Simulation summary

[r²SCAN ΔSCF on r²SCAN+rVV10 geometries] a-Al₂O₃ (7.2 F/nm²), surface Al atom (bonded to 3 O and F, and to F of the adsorbate; 3.0 Å below the adsorbate-free surface's top heavy atom) beside reacted HF (split into F (on Al) and H (on O)), coverage = 0.90/nm2 (remark: its lab check passed, but had no case like this; one small patch, and a learned potential made the glass; the surface is metastable, as it has a lower form; its calibration, in a metal, may not carry over; other products may be lower): BE(Al 2p3/2) relative to E_vac of the surface prior to adsorption (single-line experimental calibration) = 81.57 eV